Calculated properties

compound  case  functional  remark  result
C interstitial at the asymmetric Σ27 (1 4̄ 1)/(1̄1 4̄ 5) grain boundary in fcc Ir (35.4° misorientation)  ML-potential energy ranking 134 of 148 (1 = lowest energy), solute loading 1.06 atoms per nm²  r2SCAN + Landauer transport  this method missed its lab check on pure metals' clean boundaries  excess specific resistance relative to the clean boundary 0.008 fΩ m²; resistance-area product 0.630 fΩ m²; average reflection probability R for electrons incident from the (1 4̄ 1) grain 56.6 %; average reflection probability R for electrons incident from the (1̄1 4̄ 5) grain 55.7 %; G/A (Landauer) 0.8918 ×10¹⁵ S/m²
carbon at a Σ3 (110) twist grain boundary in body-centered cubic tungsten  interstitial dopant, areal concentration 4.69×10¹⁸ m⁻²  PBEsol + spin-orbit coupling + Landauer transport  the same calculation in r2SCAN missed its lab check on pure metals' clean boundaries; the functionals differ widely on the added resistance; may not be converged  excess specific resistance relative to the clean boundary -0.090 fΩ m²; resistance-area product 1.56 fΩ m²; mean probability of electron backscattering at the interface 53.9 %; G/A (Landauer) 0.3458 ×10¹⁵ S/m²
Co-on-Al substitutional defect at a CsCl-type NiAl Σ5 (210)[001] symmetric tilt CSL boundary  solute coverage 1.36 atoms/nm²  LDA + Landauer transport  the same calculation in r2SCAN missed its lab check on pure metals' clean boundaries; what a magnetic solute adds depends strongly on the functional; the functionals differ on the solute's moment; may not be converged  excess specific resistance relative to the clean boundary 0.098 fΩ m²; resistance-area product 0.872 fΩ m²; mean probability of electron backscattering at the interface 47.2 %; G/A (Landauer) 0.5412 ×10¹⁵ S/m²
titanium at the Σ7 (111) twist grain boundary in fcc Cu  substitutional at Cu site, 0.86 solute atoms/nm²  r2SCAN + Landauer transport  this method missed its lab check on pure metals' clean boundaries; the solute changed the boundary's structure; may not be converged  excess specific resistance relative to the clean boundary 0.079 fΩ m²; resistance-area product 0.183 fΩ m²; mean probability of electron backscattering at the interface 17.0 %; G/A (Landauer) 0.9275 ×10¹⁵ S/m²
Ni-doped (202̄1)[12̄10] symmetric tilt grain boundary in hcp Ru  substitutional at Ru site, 4.18 solute atoms/nm²  LAK + Landauer transport  the same calculation in r2SCAN missed its lab check on pure metals' clean boundaries; may not be converged  excess specific resistance relative to the clean boundary 0.237 fΩ m²; resistance-area product 0.703 fΩ m²; mean probability of electron backscattering at the interface 51.4 %; G/A (Landauer) 0.7314 ×10¹⁵ S/m²